| Formula | Functional | Remark | First moment of the d-projected DOS of top-layer Cu, relative to the Fermi level [eV] | First moment of the d-projected DOS of top-layer Mo, relative to the Fermi level [eV] |
|---|---|---|---|---|
| Cu(100) with Mo on 1/4 of the lattice sites of the first layer | DFT (PBEsol) | the added element's arrangement is assumed | -2.55 | -0.34 |